Ir deposition on an Ir(111) substrate by thermal ALD with sequential exposures to Ir(C5H7O2)(CO)2 and HCOOH, doses: 10 Pa for 2 s then 100 Pa for 10 s, with 5 s purges, acac: acetylacetonate / a mean-field microkinetic model on rev-vdW-DF2 (worse than guessing on published processes) (remark: this model missed its lab check; the model has no sink for the precursor's carbon, so any that stays limits growth; unlimited, CVD-like growth from an endless supply of gas, with solid C favoured) / net Ir growth per cycle (400 °C) 12 atoms/nm²